DFT results

| Formula | Space group | Functional | Result |
|---|---|---|---|
| Mg3B7O13S | I-4c2 | r2SCAN meta-GGA | calculated E_gap 1.03 eV |
| Ca7Sn3N2 (calcium tin nitride) | Cmmm | r2SCAN meta-GGA | average volume of calcium atoms by Bader partitioning 14.8 Å³; average volume of tin atoms by Bader partitioning 48.0 Å³; average volume of nitrogen atoms by Bader partitioning 20.5 Å³ |
| Y3ScRh8 | R3m | r2SCAN meta-GGA | closest Rh–Rh contact distance 2.61 Å; shortest Y–Rh distance 3.03 Å; shortest Sc–Rh distance 3.04 Å |
| Sr4Sn5Ge2 | P2/m | r2SCAN meta-GGA | lightness in the CIE L*a*b* color space 74; color coordinate a* 1; color parameter b* -2; chroma (C*ab) 2 |
| Ba4OF6 | P63mc | r2SCAN meta-GGA | oxygen electric field gradient (Vzz) 0.91 ×10²¹ V/m²; ηQ(O) 0.00; magnitude of CQ(O) 0.563 MHz; highest O NQR frequency 0.169 MHz |
| NdAgPb intermetallic | P63mc | r2SCAN meta-GGA | ρλ figure of merit along the worst transport axis 153 ×10⁻¹⁶ Ω m² |
| NbS4 (niobium sulfide) | C2/c | r2SCAN meta-GGA | r2SCAN band gap without spin-orbit coupling 1.11 eV |
| La6NiGa2 | P-62m | r2SCAN meta-GGA | average volume of lanthanum atoms by Bader partitioning 28.3 Å³; average volume of nickel atoms by Bader partitioning 24.0 Å³; average volume of gallium atoms by Bader partitioning 32.4 Å³ |
| RhIrTaO6 | P42nm | r2SCAN meta-GGA | shortest Ir–O distance 1.96 Å; shortest Ta–O distance 1.97 Å; shortest Rh–O distance 2.00 Å |
| RaPuCl6 (radium plutonium chloride) | R-3 | r2SCAN+rVV10 | magnetic moment 0.50 Bohr magnetons per atom |
| C3Se2Cl4 | P21/m | r2SCAN+rVV10 | E_above_hull 258 meV per atom; atomisation energy per atom 3.79 eV atom⁻¹; crystallographic density Dx 2.93 g/cc |
| RbIBr3 | Pmmn | r2SCAN+rVV10 | ε2^inter(3 eV) 4.0; ε2^inter(5 eV) 0.56 |
| Li2Sr4Si4ON8 | P4/mnc | r2SCAN meta-GGA | avg. Bader charge (Li) 0.86 e; avg. Bader charge (Sr) 1.51 e; avg. Bader charge (Si) 3.19 e; avg. Bader charge (O) -1.57 e; avg. Bader charge (N) -2.37 e |
| Zr5Fe4Zn intermetallic | P4/mmm | r2SCAN meta-GGA | real part of the dielectric function at 633 nm 2.5; dielectric loss factor ε″ at 633 nm wavelength 22 |
| Y5AgAu4 intermetallic | P4/mmm | r2SCAN meta-GGA | width of the hyperbolic frequency range 0.00 eV; mean imaginary part of the interband dielectric function from 800 to 2500 nm 28 |
| Ca2CePuN4 | P2/m | r2SCAN shifted to the HSE06 gap | refractive index at 589 nm for light polarized almost perpendicular to the bc plane 2.78; refractive index at 589 nm at 6° to the c axis 3.32; index of refraction for b-polarized light (589 nm) 4.33 |
| La6Mg23S (lanthanum magnesium sulfide) | Fm-3m | r2SCAN meta-GGA | volume per atom 25.9 Å3/atom |
| LaYRu2Ga2 | P-3m1 | r2SCAN meta-GGA | ωp 4.20 eV; root-mean-square Fermi velocity 4.87 ×10⁵ m/s; ρ0 × λ 14.8 ×10⁻¹⁶ Ω m²; lowest Drude plasma frequency 3.38 eV; largest principal value of ωp 4.56 eV; resistivity × MFP along the best axis 12.7 ×10⁻¹⁶ Ω m² |
| CaRhIrSn2 intermetallic | P4/nmm | r2SCAN meta-GGA | rhodium 4d occupation number per atom 8.6; rhodium 4d band centre (filled states only, Fermi level at zero) -2.43 eV; iridium 5d occupation number per atom 8.4; iridium 5d band centre (filled states only, Fermi level at zero) -2.62 eV; tin 5s occupation number per atom 1.4; tin 5s band centre (filled states only, Fermi level at zero) -8.02 eV |
| CsKCoBr4 (cesium potassium cobalt bromide) | P21/m | HSE06 hybrid DFT | largest absolute integrated magnetization in any Co atomic sphere 2.59 Bohr magnetons |
| ZnAl8 intermetallic | I4/mmm | r2SCAN meta-GGA | wavelength of the dip in reflectivity 700 nm; minimum reflectance of the dip 76 % |
| CuAu4Zn2Al intermetallic | R-3m | r2SCAN meta-GGA | K0 141 GPa |
| Mn2Pd9Ga intermetallic | P4/mmm | r2SCAN meta-GGA | average volume of manganese atoms by Bader partitioning 10.8 Å³; average volume of palladium atoms by Bader partitioning 16.0 Å³; average volume of gallium atoms by Bader partitioning 11.9 Å³ |
| Hf3Pt5 intermetallic | P4/mmm | r2SCAN meta-GGA | free-carrier plasma energy without interband screening 4.73 eV; minimum Drude plasma frequency over polarization directions 3.83 eV; position of the lowest plasmon resonance 12.10 eV; total solar absorptance of an opaque surface 51 %; T_lum (film thickness 10 nm) 38 %; width of the hyperbolic frequency range 0.00 eV |
| Pd12GaSn3 | P4/mmm | r2SCAN meta-GGA | electronic density of states N(EF) with SO coupling 0.58 per eV per atom |
| ScNbAs2 (scandium niobium arsenide) | R3m | r2SCAN meta-GGA | reflectivity for light of wavelength 450 nm 41 %; reflectivity for light of wavelength 550 nm 47 %; reflectivity for light of wavelength 633 nm 46 %; reflectivity for light of wavelength 650 nm 46 % |
| CsAsF6 | R-3 | r2SCAN meta-GGA | ΔEf -2.67 eV atom⁻¹ |
| C7H15NO4 | P21 | r2SCAN+rVV10 | Pugh's ductility index (B/G) 2.36; longitudinal wave velocity 4.63 km s⁻¹; speed of sound (transverse waves) 2.41 km s⁻¹; vm 2.69 km s⁻¹; θ_Debye 412 K; minimum lattice contribution to the thermal conductivity 1.4 W m⁻¹ K⁻¹ |
| Ba3Pu2MoO9 (barium plutonium molybdenum oxide) | P2/m | r2SCAN meta-GGA | abs(m_spin) on Pu (SOC) 3.41 Bohr magnetons; net spin moment μS from a spin-orbit calculation 9.67 μB per formula unit |
| K4ZrS4 | P-1 | r2SCAN+rVV10 | density-of-states mass of conduction electrons 1.0 m₀; effective DOS Nc (T = 300 K) 2.5e+19 per cm³; energy offset of the second conduction band from the first 0.01 eV; hole mass 8.9 m₀; hole DOS effective mass 10 m₀; Nv at 300 K 8.2e+20 per cm³ |
| BiCu2AlSe4 (bismuth copper aluminum selenide) | I-42m | r2SCAN+rVV10 | calculated E_gap 0.39 eV |
| Ba4FeRh2O9 (barium iron rhodium oxide) | P321 | r2SCAN+U | stiffness coefficient c11 171 GPa; stiffness coefficient c12 78.8 GPa; stiffness coefficient c13 64.5 GPa; stiffness coefficient c33 260 GPa; stiffness coefficient c44 44.4 GPa; stiffness coefficient c14 3.6 GPa |